DFT results

According to HSEsol, a scandium substitutional on tantalum in tantalum disulfide in R$\bar{3}$m, #166 (with 25% scandium) has a density of states within about 0.4 eV of the Fermi energy of 0.254 states/eV per atom.

According to optB88-vdW, a niobium substitutional on tungsten in WTi$_{2}$O$_{6}$ in C222, #21 (substitution level 1/4) has a density of states within about 0.4 eV of the Fermi energy of 0.505 states/eV per atom, a spin polarization near E$_{F}$ of 5.54 %, a net μ$_{spin}$ per cell of 3.649 μB and a largest local spin magnetic moment μ$_{spin}$ of 0.534 μB.

At the PBEsol level, ZrFe10Si2 in C2/m (remark: doubtful: it relaxed to a cell whose proportions differ from the given one's by over 8%) shows a density of states within about 0.4 eV of the Fermi energy of 1.001 states/eV per atom, a spin polarization near E$_{F}$ of -15.11 % and a largest local spin magnetic moment μ$_{spin}$ of 2.135 μB.

According to LDA, neutral lithium at an interstitial site in MoReS$_{3}$Te in Pm, #6 (24 atoms per supercell) has a density of states within about 0.4 eV of the Fermi energy of 0.419 states/eV per atom.

According to AM05, Y$_{5}$Sc$_{3}$ in P4mm, #99 has a density of states within about 0.4 eV of the Fermi energy of 1.784 states/eV per atom.

At the WC level, a silver substitutional on nickel (site 3 of 4) in Co$_{4}$Ni$_{2}$Cu in P3m1, #156 (with 25% silver) shows a density of states within about 0.4 eV of the Fermi energy of 0.956 states/eV per atom, a spin polarization near E$_{F}$ of -58.96 %, a net μ$_{spin}$ per cell of 14.7 μB and a largest local spin magnetic moment μ$_{spin}$ of 1.678 μB.

At the optB88-vdW level, a neutral Ru vacancy in ZrRu2Si2 in I4/mmm (25-atom cell) shows a density of states within about 0.4 eV of the Fermi energy of 0.472 states/eV per atom.

According to HSE06, Pd$_{3}$Cu$_{5}$ in Cmmm, #65 has a density of states within about 0.4 eV of the Fermi energy of 0.245 states/eV per atom.